{"compound": "orthorhombic Ca2PdRhZn", "space_group": "Imm2, #44", "method": "r²SCAN", "nearest neighbours (Rh–Zn) [Å]": 2.51, "nearest neighbours (Pd–Zn) [Å]": 2.60, "nearest neighbours (Ca–Rh) [Å]": 2.99}
{"compound": "Ca2AuZn2", "space_group": "C2/m", "method": "r²SCAN", "nearest neighbours (Zn–Zn) [Å]": 2.51, "nearest neighbours (Au–Zn) [Å]": 2.62, "nearest neighbours (Ca–Zn) [Å]": 3.09}
{"compound": "monoclinic CrLiO7V2", "space_group": "C2, #5", "method": "r2SCAN+U", "nearest neighbours (V–O) [Å]": 1.67, "nearest neighbours (Cr–O) [Å]": 1.95, "nearest neighbours (Li–O) [Å]": 2.04}
{"compound": "hexagonal InLa3Mg3Pt2", "space_group": "P-62m, #189", "method": "r²SCAN", "nearest neighbours (Mg–In) [Å]": 2.91, "nearest neighbours (Mg–Pt) [Å]": 2.92, "nearest neighbours (La–Pt) [Å]": 3.17}
{"compound": "cubic MgRh2Sc", "space_group": "Fm-3m, #225", "method": "r²SCAN", "nearest neighbours (Mg–Rh) [Å]": 2.73, "nearest neighbours (Sc–Rh) [Å]": 2.73}
{"compound": "hexagonal Er2Ni12P7", "space_group": "P-6, #174", "method": "r²SCAN", "nearest neighbours (Ni–P) [Å]": 2.13, "nearest neighbours (Er–P) [Å]": 2.83}
{"compound": "rhombohedral AmFO", "space_group": "R-3m, #166", "method": "r²SCAN", "nearest neighbours (Am–O) [Å]": 2.32, "nearest neighbours (Am–F) [Å]": 2.52}
{"compound": "Li4FeIrO6", "space_group": "C2", "method": "r2SCAN+U", "nearest neighbours (Ir–O) [Å]": 1.94, "nearest neighbours (Fe–O) [Å]": 2.01, "nearest neighbours (Li–O) [Å]": 2.04}
{"compound": "tetragonal BiNiO6Pt", "space_group": "P42nm, #102", "method": "r2SCAN+U", "nearest neighbours (Pt–O) [Å]": 1.95, "nearest neighbours (Ni–O) [Å]": 2.02, "nearest neighbours (Bi–O) [Å]": 2.10}
{"compound": "Fr3(B12H12)I", "space_group": "R-3m", "method": "r²SCAN", "nearest neighbours (B–H) [Å]": 1.20, "nearest neighbours (Fr–H) [Å]": 3.26, "nearest neighbours (Fr–I) [Å]": 3.75}
{"compound": "hexagonal AgInSc", "space_group": "P-62m, #189", "method": "r²SCAN", "nearest neighbours (Ag–In) [Å]": 2.80, "nearest neighbours (Sc–Ag) [Å]": 2.99}
{"compound": "trigonal Li3CmBi2", "space_group": "P-3m1, #164", "method": "r²SCAN", "nearest neighbours (Li–Bi) [Å]": 2.80, "nearest neighbours (Li–Li) [Å]": 2.91, "nearest neighbours (Cm–Bi) [Å]": 3.27}
{"compound": "rhombohedral Ac3K4PaS8", "space_group": "R-3m, #166", "method": "r2SCAN+rVV10", "nearest neighbours (Pa–S) [Å]": 2.84, "nearest neighbours (Ac–S) [Å]": 2.98, "nearest neighbours (K–S) [Å]": 3.21}
{"compound": "orthorhombic Rh2SrZn3", "space_group": "Cmcm, #63", "method": "r²SCAN", "nearest neighbours (Rh–Zn) [Å]": 2.50, "nearest neighbours (Sr–Zn) [Å]": 3.09}
{"compound": "orthorhombic Cd3Tm", "space_group": "Cmcm, #63", "method": "r²SCAN", "nearest neighbours (Cd–Cd) [Å]": 2.97, "nearest neighbours (Tm–Cd) [Å]": 3.14}
{"compound": "tetragonal CuMoTi2", "space_group": "P4/mmm, #123", "method": "r²SCAN", "nearest neighbours (Ti–Mo) [Å]": 2.68, "nearest neighbours (Ti–Cu) [Å]": 2.72}
{"compound": "monoclinic LaSe6Sr5", "space_group": "C2/m, #12", "method": "r2SCAN+rVV10", "nearest neighbours (La–Se) [Å]": 3.06, "nearest neighbours (Sr–Se) [Å]": 3.10}
{"compound": "monoclinic BiHfNb", "space_group": "C2/m, #12", "method": "r²SCAN", "nearest neighbours (Nb–Nb) [Å]": 2.89, "nearest neighbours (Nb–Bi) [Å]": 2.93, "nearest neighbours (Hf–Nb) [Å]": 2.95}
{"compound": "TaRu2Pt", "space_group": "P4/mmm", "method": "r²SCAN", "nearest neighbours (Ru–Pt) [Å]": 2.75, "nearest neighbours (Ta–Ru) [Å]": 2.75}
{"compound": "monoclinic Ca4P8Sr", "space_group": "C2/m, #12", "method": "r²SCAN", "nearest neighbours (P–P) [Å]": 2.16, "nearest neighbours (Ca–P) [Å]": 2.89, "nearest neighbours (Sr–P) [Å]": 2.99}
{"compound": "monoclinic La5Ru2", "space_group": "C2/c, #15", "method": "r²SCAN", "nearest neighbours (La–Ru) [Å]": 2.55}
{"compound": "Li3CaFeN3", "space_group": "R-3", "method": "r²SCAN", "nearest neighbours (Fe–N) [Å]": 1.76, "nearest neighbours (Li–N) [Å]": 1.98, "nearest neighbours (Ca–N) [Å]": 2.50}
{"compound": "Tl4HfS4", "space_group": "P-1", "method": "r2SCAN+rVV10", "nearest neighbours (Hf–S) [Å]": 2.50, "nearest neighbours (Tl–S) [Å]": 2.84}
{"compound": "K3Ce2TmS6", "space_group": "C2/m", "method": "r2SCAN+rVV10", "nearest neighbours (Tm–S) [Å]": 2.74, "nearest neighbours (Ce–S) [Å]": 2.86, "nearest neighbours (K–S) [Å]": 3.16}
{"compound": "monoclinic Cl5MnSr", "space_group": "C2/c, #15", "method": "r2SCAN+U+rVV10", "nearest neighbours (Mn–Cl) [Å]": 2.27, "nearest neighbours (Sr–Cl) [Å]": 2.85}
{"compound": "triclinic C16H16Cl2GaNO3", "space_group": "P-1, #2", "method": "r2SCAN+rVV10", "nearest neighbours (H–C) [Å]": 1.08, "nearest neighbours (C–O) [Å]": 1.30, "nearest neighbours (N–C) [Å]": 1.31, "nearest neighbours (C–C) [Å]": 1.37, "nearest neighbours (C–Cl) [Å]": 1.78, "nearest neighbours (Ga–O) [Å]": 1.93}
{"compound": "monoclinic Br4CuLi2", "space_group": "C2/m, #12", "method": "r²SCAN", "nearest neighbours (Cu–Br) [Å]": 2.45, "nearest neighbours (Li–Br) [Å]": 2.65}
{"compound": "monoclinic zinc succinate", "space_group": "C2, #5", "method": "r²SCAN", "nearest neighbours (H–C) [Å]": 1.09, "nearest neighbours (C–O) [Å]": 1.26, "nearest neighbours (Zn–O) [Å]": 1.95}
{"compound": "CuCr(PO4)2", "space_group": "P21/m", "method": "r2SCAN+U", "nearest neighbours (P–O) [Å]": 1.51, "nearest neighbours (Cu–O) [Å]": 1.89, "nearest neighbours (Cr–O) [Å]": 1.91}
{"compound": "monoclinic stannous fluoride", "space_group": "Cc, #9", "method": "r2SCAN+rVV10", "nearest neighbours (Sn–F) [Å]": 2.09}
{"compound": "tetragonal GaNiSrZn2", "space_group": "P4/mmm, #123", "method": "r²SCAN", "nearest neighbours (Ni–Ga) [Å]": 2.28, "nearest neighbours (Ni–Zn) [Å]": 2.33, "nearest neighbours (Sr–Zn) [Å]": 3.26}
{"compound": "tetragonal Al5CoCr", "space_group": "P4/mmm, #123", "method": "r²SCAN", "nearest neighbours (Co–Al) [Å]": 2.41, "nearest neighbours (Al–Al) [Å]": 2.60, "nearest neighbours (Cr–Al) [Å]": 2.75}